At the r2SCAN meta-GGA level, a (0001) slab of NiPtIrO₆ (space group P3̄1c, trigonal) (terminated by 3 O, with PtIr beneath) shows a work function of 7.88 eV.